According to PW6B95-D3(BJ)//ωB97X-D3(BJ), the gas-phase oxidative addition RhCl(PF3)2 + N2H4 → Rh(NH2)2Cl(PF3)2 (remark: the same calculation in ωB97M-V missed its lab check on activation energies; a structure keeps a stray imaginary mode) has a H(TS) − H(separated reactants) at 298 K on the triplet (S = 1) surface of 142.4 kJ/mol.

According to r2SCAN-D4//PBE0-D3(BJ), the gas-phase reaction SiPh(OMe)3 + NH3 → Si(NH2)(OMe)3 + C6H6 (remark: not checked against measurements; the barrier from the reactants' complex may be much higher) has a one-step barrier height in enthalpy at 298 K with respect to the free reactants of 167.8 kJ/mol.

According to PBE0-D3(BJ), the gas-phase reaction Al(MeCp)I2 → AlHI2 + cyclo[C(CH2)CHCHCHCH] (remark: the same calculation in ωB97M-V missed its lab check on main-group barriers; the saddle lies below the separated products; a bond opens before this saddle, over an unknown barrier) has a ΔH‡_298 (single step) of 205.0 kJ/mol and a one-step entropy of activation (298 K, 1 bar) of -11 J/(mol K).

At the PBE0-D3(BJ) level, the gas-phase reaction GaH2(OtBu) → GaH2(OH) + Me2C=CH2 (remark: not checked against measurements) shows a ΔH^‡(298 K), single step of 239.0 kJ/mol and an activation entropy ΔS‡ at T = 298 K and p = 1 bar for a single step of 15 J/(mol K).

At the r2SCAN-D4//PBE0-D3(BJ) level, the gas-phase reaction Hf(MeCp)2Me(OMe) → Hf(MeCp)2HMe + HCHO (remark: not checked against measurements; the saddle lies below the separated products) shows a ΔH^‡(298 K), single step of 232.7 kJ/mol.

At the PW6B95-D3(BJ)//ωB97X-D3(BJ) level, the gas-phase reaction MoO2Br2 + SiH(OSiH3)3 → MoO2(Si(OSiH3)3)Br + HBr (second reactant: a molecular model of a hydride; surface modeled: silica) (remark: not checked against measurements; another of the model's groups binds in the highest saddle, which may lie too low) shows an enthalpy of activation at 298 K (singlet pathway, from separated reactants) of 142.5 kJ/mol.

At the ωB97M(2)//PBE0-D3(BJ) level, the gas-phase reaction AsH2(vinyl) → AsH + C2H4 (remark: not checked against measurements; the products need a change of spin) shows a ΔH^‡(298 K), single step of 187.2 kJ/mol.

According to r2SCAN-D4//PBE0-D3(BJ), the gas-phase reaction Pt(CH2CHCH2)2 → PtH(CH2CHCH2) + CH2CCH2 (remark: the same calculation in ωB97M-V missed its lab check on main-group barriers; the saddle lies below the separated products; a bond opens before this saddle, over an unknown barrier) has a ΔH‡_298 (single step) of 126.0 kJ/mol.

At the CCSD(T)//ωB97X-D3(BJ) level, the gas-phase reaction H2O + cyclo[CH2SiH2CH2SiH2] → CH3SiH2CH2SiH2OH (second reactant: a molecular model of a carbosilane ring of two Si; surface modeled: a low-k organosilicate) (remark: not checked against measurements) shows an enthalpy of activation at 298 K (singlet pathway, from separated reactants) of 132.8 kJ/mol.

At the ωB97M-V//ωB97X-D3(BJ) level, the SiH2Cl + CH3Cl abstraction channel of the gas-phase SiH2Cl2 + CH3 reaction (remark: this method missed its lab check on activation energies) shows a doublet TS enthalpy relative to isolated reactants (T = 298 K) of 141.5 kJ/mol.

According to CCSD(T)//PBE0-D3(BJ), the gas-phase reaction NiF2 + SiH4 → NiHF + SiH3F (remark: not checked against measurements; the program warned about an electronic state; oxidative addition wasn't searched) has a one-step barrier height in enthalpy at 298 K with respect to the free reactants of -4.1 kJ/mol.

At the ωB97M-V//PBE0-D3(BJ) level, the gas-phase reaction Hf(NMe2)3(OEt) → HfH(NMe2)3 + MeCHO (remark: not checked against measurements; the saddle lies below the separated products; a lower saddle may have been missed) shows a ΔH^‡(298 K), single step of 202.2 kJ/mol, a Gibbs free energy of activation at 298 K and 1 bar (one step) of 208 kJ/mol, a Gibbs free energy of activation at 500 K and 1 bar (one step) of 211 kJ/mol and a Gibbs free energy of activation at 700 K and 1 bar (one step) of 213 kJ/mol.

According to PBE0-D3(BJ)//ωB97X-D3(BJ), the gas-phase reaction SiCl(CH3)3 + Si(OH)(CH3)(OSiH3)2 → Si(CH3)(OSiH3)2(OSi(CH3)3) + HCl (second reactant: a molecular model of a silanol beside a methyl; surface modeled: a low-k organosilicate) (remark: not checked against measurements) has an enthalpy of activation at 298 K (singlet pathway, from separated reactants) of 93.6 kJ/mol.

According to r2SCAN-D4//ωB97M-V, the gas-phase reaction GeH3(nPr) → GeH4 + propene (remark: not checked against measurements) has a ΔH^‡(298 K), single step of 309.7 kJ/mol.

At the ωB97M-V//PBE0-D3(BJ) level, the gas-phase reaction Hf(N(CH3)2)3Cp → Hf(CH3NCH2)(N(CH3)2)Cp + HN(CH3)2 (remark: this method missed its lab check on main-group barriers; the saddle lies below the separated products) shows a ΔH‡_298 (single step) of 141.0 kJ/mol.

According to PW6B95-D3(BJ)//ωB97X-D3(BJ), the gas-phase reaction HfCl4 + H2O2 → Hf(OOH)Cl3 + HCl (remark: the same calculation in ωB97M-V missed its lab check on activation energies; the saddle lies below the separated products) has an enthalpy of activation at 298 K (singlet pathway, from separated reactants) of -0.8 kJ/mol.